First-principles data

amorphous HfO2 bearing 6.7 surface OH per nm², recoil ejection of O from the surface, kick along the outward normal to the O atom, which has 3 O-Hf bonds to the surface and lies 3.17 Å below the highest atom, 1.19 nm² cell at 0 K, one trajectory after a recoil of 12.65 eV / r2SCAN molecular dynamics (remark: a learned potential made the glass) / normal translational energy En of O at time 4.44 fs: 11.32 eV / normal translational energy En of O at time 9.31 fs: 8.52 eV / normal translational energy En of O at time 14.03 fs: 6.19 eV / normal translational energy En of O at time 20.72 fs: 4.46 eV / normal translational energy En of O at time 28.37 fs: 3.52 eV / normal translational energy En of O at time 35.28 fs: 3.11 eV
4H-silicon carbide [P63mc], missing carbon atom complexed with a fluorine-for-carbon substitution, on the quasi-cubic site of C and the quasi-cubic site of C, net spin 0 μB at charge +1 and 1 μB at charge 0, in a metastable form at charge +1 / HISS (remark: one vibration describes it poorly; such values missed their lab check) / HR factor, q = +1, starting at the q = 0 geometry: 23 / accepting-mode phonon energy ħΩ for charge state +1, along the +1/0 configuration coordinate: 30 meV / HR factor, q = 0, starting at the q = +1 geometry: 15 / accepting-mode phonon energy ħΩ for charge state 0, along the +1/0 configuration coordinate: 40 meV / photoluminescence linewidth at 0 K for recombination of a valence-band hole with the defect in charge state 0: 0.34 eV
HZO [Pc], tungsten-for-hafnium substitution complexed with a carbon-for-oxygen substitution, polar orthorhombic phase, Hf and Zr in alternate (001) planes, charge -1, spin 1/2, on the O site with 1 Hf and 2 Zr at a mean 2.11 Å, about C1 symmetry, nucleus: Zr with 7 O at 2.04 to 2.24 Å, 3.41 Å from the atom with the most spin / PBEsol on HSE06 geometries / local spin population from Voronoi analysis: 0.014 electrons
α-cristobalite SiO2(101) with 4.9 single silanols per nm², band of the Hf-O stretch of OH bonded to Hf (one mode per cell) at the reacting site before the step O-HfCl2(OH)* + H2O → O-HfCl(OH)2* + HCl (earlier: HfCl4 binds at O-H and loses Cl as HCl, then H2O replaces the grafted group's Cl with OH, releasing HCl), 1.6 nm² cell / GGA-PBEsol (remark: not checked against measurements; less sure, as it couples to atoms that were held; rough, from few k-points) / IIR per cell (in-plane, x + y): 210 km/mol
theta-aluminum oxide [C2/m], nitrogen-for-oxygen substitution complexed with a gallium-for-aluminum substitution, charge 0, spin 1/2, on the Al site with 4 O at a mean 1.77 Å and the O site with 3 Al at a mean 1.79 Å, about C1 symmetry, nucleus: N with 2 Al at 1.82 to 1.90 Å and 1 Ga at 1.85 Å, part of the defect and with the most spin / HSE / ¹⁴N isotropic hyperfine coupling constant: 26.8 MHz / nitrogen-14 anisotropic hyperfine parameter (A∥ − a)/2: 40.4 MHz / ¹⁴N nuclear quadrupole coupling constant: 5.13 MHz / asymmetry parameter η: 0.32 / local spin population from Voronoi analysis: 0.859 electrons / atomic s spin population ρs (PAW sphere): 0.021 electrons
bare θ-TaN(0001), ending in Ta, C atom (in C6MoO6; bonded to O and Mo; one of 2 alike) of reacted Mo(CO)6 (split into C5MoO5 (on Ta) and CO (on Ta)), coverage 1.12 per nm² / PBEsol ΔSCF on r2SCAN+rVV10 geometries (remark: not checked against measurements; the surface is metastable, as it has a lower form; other products may be lower) / C 1s core-level shift (work function of the adsorbate-free surface added) with respect to C bound to O and Mo in gaseous molybdenum hexacarbonyl: -2.56 eV
pre-reactive complex for gas-phase ligand exchange between NiCl2 and Al(C2H5)3 to form Ni(C2H5)Cl and Al(C2H5)2Cl, triplet / ωB97X-D3(BJ) / entropy difference ΔS vs. free reactants (298 K, 1 bar): -139.3 J/(mol K) / Ni···Al separation in the additional bonding contact between the reactants: 2.52 Å / Mayer bond index of the additional Ni–Al bond joining the two reactants: 0.27 / Hirshfeld charge of the first reactant fragment: -0.28 e / α minus β electron population on the first reactant's atoms: 1.05
Ge(100)-p(2×2) (clean, buckled dimers), band of the antisymmetric N-C stretch of CH3 bonded to N (one mode per cell) at the reacting site after the step SiMe3(NMe2) → SiMe3* + NMe2*, 1.3 nm² cell / GGA-PBEsol (remark: not checked against measurements; the product may have lower forms) / integrated IR absorption intensity per cell, polarised along the surface normal: 5.9 km/mol
diamond cubic silicon [Fd-3m], substitutional selenium complexed with substitutional aluminum, charge 0, spin 1/2, about C3v symmetry, nucleus: Si with 4 Si at 2.35 to 2.36 Å, 5.81 Å from the atom with the most spin, mean of 6 alike / DD-PBE0 on HSE06 geometries (remark: probably depends on the cell's size; the isotropic part lacks core polarization) / isotropic hyperfine interaction with the ²⁹Si nucleus: -18.6 MHz / axial spin-dipolar term b of the ²⁹Si A-tensor (A∥ = a_iso + 2b): -0.53 MHz
a-InGaZnO (In:Ga:Zn = 5:1:3), Zn atom (bonded to 5 O; to 4 O without the defect; 2.39 Å from the defect) at interstitial H (charge -1; as a hydroxyl; nearest metals Zn at 2.3 Å, Zn at 2.4 Å, In at 2.5 Å, Zn at 2.7 Å and Ga at 2.8 Å) / r²SCAN (remark: not checked against measurements; a learned potential made the glass; the structure isn't a minimum in HSE06; it may ionize in a larger cell; metals trap two of the electrons, and in HSE06 such forms are almost never as stable as charge +1; includes a lasting rearrangement of the glass; without the cell's charged background, about 0.2 eV higher per unit of positive charge; with the core hole its sign may differ) / ΔEB(Zn 1s, initial state) with respect to the pristine-film Zn average: -0.05 eV / initial-state contribution to the Zn 1s binding energy shift, referenced to the same atom with no defect present: -0.22 eV
Ru(cymene)(chd) adsorbed on Ru(10-15) precovered with 5.9 O per nm², 1.69 nm² cell, chd: 1,3-cyclohexadiene, cymene: p-cymene / optB88-vdW//rev-vdW-DF2 (remark: the same calculation in rev-vdW-DF2 missed its lab check on clean surfaces; the layer rearranges into a higher form than its reference, and a lower one may exist; an adsorbate's ring lies on the surface, and has nearly left its metal; an adsorbed state may be short-lived; it may split as it lands; the search may have missed a lower arrangement of the layer) / adsorption energy E_ads (negative = bound): -3.22 eV / ΔΔE_ads vs. clean surface (positive = weaker binding): 2.28 eV
surface reaction BH3* → BH2* + H* over Mo(321) in the presence of 1.8 adsorbed acac groups per nm², 1.67 nm² cell, acac: acetylacetonate / harmonic transition-state theory on r2SCAN+rVV10//rev-vdW-DF2 (remark: the same calculation in rev-vdW-DF2 missed its lab check on clean surfaces' barriers; the layer has a lower arrangement that the search missed) / log10 of the rate constant of the forward reaction in s⁻¹ at 200 °C: 13.0 / log10 of the rate constant of the forward reaction in s⁻¹ at 300 °C: 13.1 / log10 of the rate constant of the forward reaction in s⁻¹ at 400 °C: 13.1 / lg(k_rev/s⁻¹) at 300 °C, site-normalised, unit coverages: 5.4